Simulation summary

LDA predicts that ordered AlTeBr₀.₂₅Cl₀.₂₅I₀.₅ (space group P1) (remark: doubtful: it includes the strain energy of another functional's geometry) has a mixing energy relative to Al₂Te₂ClI and Al₂Te₂BrI in the Cm structure of 0.665 meV atom⁻¹.
LDA predicts that Mg₂SiS₄ (space group I-42m) has a theoretical band gap Eg of 3.5 eV.
TM predicts that ScPb (space group Cmcm) has a theoretical band gap Eg of 0.0 eV.
HSE06 gives BeHgMnSe₃ (space group Imm2) (remark: not the ground state) a net spin moment of 0.8 μ_B/atom.
PBEsol predicts that zinc cyanamide (space group I-42d) (uniaxially strained by -1.5% along [110], zero transverse strain) (remark: without LO-TO splitting) has a maximum zone-center phonon frequency (no LO-TO splitting) of 2101 1/cm.
r²SCAN predicts that In5Al2As7 (space group R3m) (remark: without LO-TO splitting) has a maximum zone-center phonon frequency (no LO-TO splitting) of 368 1/cm.
r²SCAN+D3(BJ)-ATM predicts that BaAu₂O₄ (space group I4₁/a) (+2.4% [001] uniaxial strain) has a static dielectric constant ε0 of 10.
LDA predicts that LiRhF₄ (space group Cmmm) (+2.4% [010] uniaxial strain) has a softest optical mode frequency at q = 0 (negative if unstable) of 27.87 1/cm.
r²SCAN predicts that InGa5P5Sb (space group P3m1) (on the lattice of InGa5As5Sb) has a softest optical mode frequency at q = 0 (negative if unstable) of 39.06 1/cm.
PBEsol gives Sr₆SnO₈ (space group Fm-3m) a formation energy from the elements of -2.6 eV atom⁻¹.
r²SCAN predicts that VWIrNi (space group Pmmm) has a formation energy from the elements of -0.3 eV atom⁻¹.
MS-PBEl predicts that ordered Ba₀.₅Sr₀.₅SeO₄ (space group R-3) has a theoretical lowest direct bandgap of 4.346 eV.
r²SCAN gives Cu₂SnTe₃ (space group Imm2) (P = 1.5 GPa) a distance from Te to its farthest first-shell neighbor of 2.843 Å and a relative change in volume ΔV/V0 of -2.712 %.
HSE06 predicts that GaAlNP (space group P3m1) (-1.5% uniaxial strain along [11-20]) has an energy relative to the unstrained structure of 1.652 meV atom⁻¹ and an applied uniaxial stress (σ > 0 for tension) of -2.340 GPa.
r²SCAN predicts that ordered CsAcSe₀.₅S₁.₅ (space group Pm) (+1.6% [100] uniaxial strain) has an a-axis lattice constant of 7.947 Å, a cell parameter along the b axis of 4.497 Å, a cell length c of 8.568 Å, a ρ of 5.094 g/cm^3, a mean nearest-neighbour distance of 3.182 Å and a min. Ac–1NN distance of 3.015 Å.
r²SCAN gives Ba₂MgRh (space group R3m) a density of states within about 0.2 eV of the Fermi energy of 0.900 states/eV per atom, a mean Fermi speed of 2.994 10⁵ m/s, a direction-averaged Drude plasma frequency of 2.917 eV, an ωp (basal plane) of 2.922 eV, a Drude plasma energy ħω_p along the c axis of 2.908 eV and a direction-averaged resistivity scaling figure of merit (ρ0λ) of 21.98 10⁻¹⁶ Ω m².
PBEsol predicts that FrKI2 (space group R-3m) (+1.5% biaxial strain in the (0001) plane) has a softest optical mode frequency at q = 0 (negative if unstable) of 45.63 1/cm, an average electronic part of the relative permittivity of 2.975, a directionally averaged long-wavelength refractive index of 1.725 and a birefringence (ne − no) of 0.011.
SOGGA predicts that γ′-trinickel aluminide (space group Pm-3m) (under biaxial strain of +1.2% in the (110) plane) (remark: without LO-TO splitting) has a maximum zone-center phonon frequency (no LO-TO splitting) of 351 1/cm.
HSE06+BSE predicts that ordered Mg₂Si₀.₅Ge₀.₅O₄ (space group F-43m) has a refractive index n at 589 nm with electron-hole interaction of 1.788.
r²SCAN gives MoIr₂Zn (space group Cmmm) a density of states within about 0.4 eV of the Fermi energy of 0.493 states/eV per atom.
LAK gives 2H-zinc sulfide (under biaxial strain of -1% in the (10-10) plane) a theoretical lowest direct bandgap of 3.330 eV. When unstrained ZnS (2H, P63mc) is measured, the band gap is 3.91 eV (2 K, gap at Gamma).
vdW-DF3-opt2 gives SrLaIr₂P₂ (space group P-3m1) a formation energy from the elements of -1.0 eV atom⁻¹.
HISS predicts that L10 NiFe (space group P4/mmm) (under +1.2% shear between [001] and [100]) (remark: doubtful: it relaxed to a cell whose proportions differ from the given one's by over 8%; without LO-TO splitting) has a maximum zone-center phonon frequency (no LO-TO splitting) of 312 1/cm.
LDA gives La₅LuIn₂N₂ (space group I4/mmm) a formation energy from the elements of -1.0 eV atom⁻¹.